{"compound": "Ta2W3Ti2", "space_group": "R-3m, no. 166", "system": "at the lattice parameters of Ta2W3Mo2", "method": "PBEsol", "electronic density of states near the Fermi level (within about 0.2 eV) [states/eV per atom]": 1.222, "Hill-averaged shear modulus GH [GPa]": 69.16, "modulus of elasticity (Hill average) [GPa]": 188.3, "c11 [GPa]": 322.9, "c12 [GPa]": 172.9, "c13 [GPa]": 184.1}
{"compound": "PtPdIn4", "space_group": "P4/mmm, no. 123", "method": "PBEsol", "electronic density of states near the Fermi level (within about 0.2 eV) [states/eV per atom]": 0.390}
{"compound": "TiV5", "space_group": "Cmmm, no. 65", "method": "LDA", "electronic density of states near the Fermi level (within about 0.2 eV) [states/eV per atom]": 1.734}
{"compound": "Pt4NiCu3", "space_group": "P4/mmm, no. 123", "method": "r²SCAN", "electronic density of states near the Fermi level (within about 0.2 eV) [states/eV per atom]": 0.644, "spin polarisation near the Fermi level [%]": -33.67, "max. atomic spin moment ms [μ_B]": 1.101}
{"compound": "Sc4Pd2AgIn", "space_group": "R-3m", "system": "-1% biaxial strain in the (11-20) plane", "method": "PBEsol", "electronic density of states near the Fermi level (within about 0.2 eV) [states/eV per atom]": 0.724, "total energy per atom referenced to zero strain [meV per atom]": 1.927, "half-trace of the in-plane stress tensor (compression negative) [GPa]": -1.589}
{"compound": "MoB3", "space_group": "R-3m", "method": "MS2", "electronic density of states near the Fermi level (within about 0.2 eV) [states/eV per atom]": 0.254}
{"compound": "TaRuCo2", "space_group": "P4/mmm, no. 123", "method": "PBEsol", "electronic density of states near the Fermi level (within about 0.2 eV) [states/eV per atom]": 1.018, "average electron speed at the Fermi level [10⁵ m/s]": 3.245}
{"compound": "BaZrN2", "space_group": "R-3m, no. 166", "system": "-1.6% (10-10) biaxial strain", "method": "r²SCAN", "remark": "doubtful: the average over energy may be far from the value at the Fermi level itself, and can even change the other way", "electronic density of states near the Fermi level (within about 0.2 eV) [states/eV per atom]": 0.082}
{"compound": "ScPtCuIn", "space_group": "F-43m", "method": "vdW-DF3-opt1", "electronic density of states near the Fermi level (within about 0.2 eV) [states/eV per atom]": 0.531, "average electron speed at the Fermi level [10⁵ m/s]": 5.627}
{"compound": "MgAu2Ga", "space_group": "Fm-3m, no. 225", "system": "+0.8% (001) biaxial strain", "method": "r²SCAN", "electronic density of states near the Fermi level (within about 0.2 eV) [states/eV per atom]": 0.267, "average electron speed at the Fermi level [10⁵ m/s]": 11.87}
{"compound": "Ta3MoC4", "space_group": "I4/mmm, no. 139", "method": "AM05", "electronic density of states near the Fermi level (within about 0.2 eV) [states/eV per atom]": 0.404}
{"compound": "InAl2", "space_group": "I4/mmm", "method": "r²SCAN", "electronic density of states near the Fermi level (within about 0.2 eV) [states/eV per atom]": 0.398, "average electron speed at the Fermi level [10⁵ m/s]": 12.73}
{"compound": "Fe3CoPdNi", "space_group": "P3m1, no. 156", "method": "PBEsol", "electronic density of states near the Fermi level (within about 0.2 eV) [states/eV per atom]": 0.781, "spin polarisation near the Fermi level [%]": -57.55, "max. atomic spin moment ms [μ_B]": 2.667, "magnetocrystalline anisotropy per atom (positive favours an easy axis over an easy plane) [meV per atom]": 0.007, "Ku [MJ/m³]": 0.101, "μ_orb of the most magnetic element [μ_B]": 0.054}
{"compound": "ZrCd3", "space_group": "Pm-3m, no. 221", "method": "LDA", "electronic density of states near the Fermi level (within about 0.2 eV) [states/eV per atom]": 0.834, "average electron speed at the Fermi level [10⁵ m/s]": 3.828}
{"compound": "Mo3RuCN", "space_group": "Imm2, no. 44", "method": "vdW-DF3-opt1", "remark": "doubtful: the average over energy may be far from the value at the Fermi level itself, and can even change the other way", "electronic density of states near the Fermi level (within about 0.2 eV) [states/eV per atom]": 0.678}
{"compound": "RuCo6Ag3", "space_group": "P3m1, no. 156", "method": "r²SCAN", "electronic density of states near the Fermi level (within about 0.2 eV) [states/eV per atom]": 0.741, "spin polarisation near the Fermi level [%]": -40.35, "max. atomic spin moment ms [μ_B]": 2.016}